Calculated properties

Compound, Symmetry, Method, Bulk modulus [GPa]
ZnGaGeN₃, C222₁, r2SCAN, 191
In₄Se₅, C2, r2SCAN+rVV10, 31
LaAcSb₂, R3̄m, r2SCAN, 53
CaB₂C₁₄, Cmm2, r2SCAN, 102
LiTiNbO5, Cmc21, r2SCAN, 136
CuGaAlF₇, Imma, r2SCAN+D4, 83
ScTaO4, P-421m, r2SCAN, 217
NbNiB, Pnma, r2SCAN, 271
AlSnF5, P21/c, r2SCAN, 27
CsRb₂GaOS₂, P2₁/c, r2SCAN, 23
CaDy3CrMn3B16, Pm, r2SCAN, 182
AgAuAs₂Te₂, C2, r2SCAN+rVV10, 31
CoMoTeO₆, P2₁2₁2, r2SCAN+U+rVV10, 71
PbPtS, P2₁3, r2SCAN+rVV10, 118
Pt₄InBiTe₂, P6̄m2, r2SCAN, 127
KWO3, Pm-3m, r2SCAN, 226